hybrid DFT (HSE06) predicts that WB2 (space group R-3m) has a N(E) within ~0.2 eV of EF of 0.256 states/eV per atom.